First-principles data

[DFT-PBE] monoclinic MnFePt2 (P2/m), on the lattice of MnFeCo2: net moment = 1.33 μB per atom
[DFT-PBEsol] RbYOSe (Pmm2), on the lattice of RbLaOSe: shear modulus (Hill average) = 15.97 GPa, Young's modulus (Hill average) = 38.79 GPa, Poisson's ratio (Hill average) = 0.215, longitudinal speed of sound in a polycrystal = 3.500 km/s, transverse speed of sound in a polycrystal = 2.110 km/s
[DFT-PBE] CSiO4 (F-43m) (remark: doubtful): hole mass (harmonic mean over directions) = 1.435 m_e
[HSE06@PBE] kalsilite (KAlSiO4) (P63): calculated band gap = 6.32 eV
[DFT-PBEsol] rhombohedral In3GaO6 (R-3), R-3 order with 50% unlike pairs: calculated band gap = 1.25 eV
[DFT-PBEsol] GaInAlN3 (P4mm), on the lattice of ScInAlN3: mean distance to the nearest neighbour = 2.071 Å, mean distance from the Ga site to its 6 nearest neighbours = 2.201 Å
[DFT-PBEsol] trigonal TaMo2CrN4 (P3m1), at 6 GPa (remark: doubtful): change in volume = -1.569 %
[DFT (r2SCAN)] Cd2SSe, sheet (remark: doubtful): electron affinity = 4.57 eV
[PET-OMAD-S (machine-learned potential)] beta-Ag2Te (P21/c), +4.5% shear strain between [010] and [100]: energy relative to the unstrained cell = 2.385 meV/atom, shear stress = 0.790 GPa
[DFT (LDA)] VSnSe4 (P-3m1): density of states within about 0.2 eV of the Fermi level = 0.465 states/eV per atom, spin polarisation near the Fermi level = 60.85 %, largest spin moment on one atom = 1.179 μB
[PET-OMat-S (machine-learned potential)] trigonal Zn2PCl (P3m1): elastic constant C44 = 2.56 GPa, Poisson's ratio (Hill average) = 0.356, longitudinal speed of sound in a polycrystal = 3.128 km/s, transverse speed of sound in a polycrystal = 1.479 km/s, elastic Debye temperature = 171.1 K
[DFT-PBEsol] orthorhombic RuCo5 (Amm2), +3% biaxial strain in the (100) plane, other dimensions held: mean distance to the nearest neighbour = 2.483 Å, shortest distance from Co to its first shell of neighbours = 2.469 Å, longest distance from Co to its first shell of neighbours = 2.653 Å
[rigid-ion Morse (force field)] LiNbO3-type MgSiO3, +2.4% biaxial strain in the (0001) plane, other dimensions held: energy relative to the unstrained cell = 17.36 meV/atom, mean in-plane stress, positive in tension = 12.05 GPa
[DFT-PBE] rhombohedral MgZnTi2O6 (R3), +1% biaxial strain in the (0001) plane, other dimensions held: energy relative to the unstrained cell = 2.575 meV/atom, mean in-plane stress, positive in tension = 4.347 GPa
[DFT-PBEsol] PbSi2C3 (Imm2), +2.4% uniaxial strain along [010] (remark: without LO-TO splitting): top optical phonon = 797 cm⁻¹
[DFT (LDA)] MoReSe4 (P-6m2): density of states within about 0.2 eV of the Fermi level = 0.614 states/eV per atom